Simulation summary

According to DFT-r2SCAN, monoclinic Zn2TeSe [Cm] has a mean electron mass of 0.12 electron masses.
At the PET-OMat-S (machine-learned potential) level, a Si_Pb[0] center in hexagonal CaNi4PbSi2 [P-6m2] (32-atom cell, from the pure elements) shows a defect formation energy of -0.22 eV.